| crystal | symmetry | functional | mean atomic volume [Å³/atom] |
|---|---|---|---|
| In2Ga3P4As | Imm2 | r2SCAN | 23 |